First-principles data

IrPt2NiSi4 (space group Pm) by DFT-PBE -> volume 14.4 Å^3/atom
cubic TiBaO$_{3}$, -1.2% isotropic strain within the (001) plane by B3LYP -> theoretical direct band gap 3.445 eV [experimental value: unstrained TiBaO3 (Pm-3m): band gap 3.41 eV (thermal gap from high-temperature equilibrium conductivity (above 600 C), conductivity minimum vs PO2)]
CrS$_{2}$ (space group Pnnm, #58) by SevenNet-l3i5 (machine-learned potential) (remark: doubtful: it relaxed to a cell whose proportions differ from the given one's by over 8%) -> volume 15.6 Å^3/atom
MoW$_{2}$S$_{6}$O$_{3}$ (space group Cmmm, #65), 1 GPa by DFT-r2SCAN -> density of states within about 0.4 eV of the Fermi energy 0.250 states/eV per atom
TiSiC$_{2}$ (space group P6$_{3}$mc, #186), [0001] axis strained uniaxially by -3% by PBE0 -> theoretical E$_{g}$ 2.81 eV
AlInN$_{2}$ (space group Pmc2$_{1}$, #26), +0.8% isotropic strain within the (001) plane by DFT-PBE -> minimum optical phonon frequency ω$_{min}$ at the Γ point (imaginary modes negative) 94.38 cm-1
Ti$_{2}$ScKO$_{6}$ (space group Amm2, #38) by DFT (LDA) (remark: doubtful: it includes the strain energy of another functional's geometry) -> enthalpy of formation -3.23 eV per atom
Na$_{2}$ClF (space group P4/mmm, #123) by DFT-PBE -> enthalpy of formation -2.16 eV per atom